Formula, Space group, Case, measured, Method, Remark, Result
Pb2ScBiSn2O9, Cmmm, -, -, r²SCAN, -, calculated smallest direct gap 2.485 eV
ordered BiSbSe0.5Te2.5, Cm, -, -, r²SCAN, -, m_e* 0.16 m_e
SnTeS4, P2/m, strained +4.5% in shear between [100] and [010], -, rev-vdW-DF2, -, m_e* 0.37 m_e
BaAl2HfO6, R32, -, -, WC, doubtful: it includes the strain energy of another functional's geometry, heat of formation -3.05 eV atom⁻¹
WOCl3, C2/m, -, WOCl3 (phase not stated): formation enthalpy = -1.439 eV/atom (single crystal), rev-vdW-DF2, -, heat of formation -1.35 eV atom⁻¹
Ta2Sn3S6Se4, P3m1, under 0.5 GPa, -, HSE06, -, calculated E_gap 0.00 eV
BaPdS2, Cmcm, (001)-plane biaxial strain: -1%, -, LDA, doubtful, orientationally averaged effective hole mass (harmonic average) 1.278 m_e
Sr2FeNbO6, C2/m, -1.2% [010] uniaxial strain, -, SevenNet-0 (machine-learned potential), not the ground state, energy relative to the unstrained structure 1.122 meV per atom; applied uniaxial stress (σ > 0 for tension) -2.317 GPa
Rh5Co, P-3m1, -, -, MACE-MPA-0 (machine-learned potential), -, lowest optical-branch frequency at the BZ center (negative for an imaginary mode) 72.23 cm-1
Zn2InSb2, P-3m1, -, -, PBEsol, without LO-TO splitting, ω_max(Γ) 152 cm-1
face-centered cubic Pt, -, -, -, PBEsol, -, DOS near E_F (about ±0.2 eV) 1.823 states/eV per atom; average v_F 4.226 10⁵ m/s
CsBrF6, R-3m, +1.5% [0001] uniaxial strain, -, HSE06, doubtful, orientationally averaged effective hole mass (harmonic average) 6.357 m_e
Ag3VSe4, Imm2, -, -, MACE-MPA-0 (machine-learned potential), -, heat of formation -0.25 eV atom⁻¹
Mo3PbO8, Immm, -, -, SCAN+rVV10, -, net spin moment 0.33 Bohr magnetons per atom
LiAs3O8, C2/m, -, -, r²SCAN, -, smallest first-neighbour distance of oxygen 1.622 angstrom; maximum first-shell bond length around oxygen 1.849 angstrom
Fe6CoNi3, P4mm, -, -, PBEsol, doubtful, spin polarization around the Fermi energy -24.17 %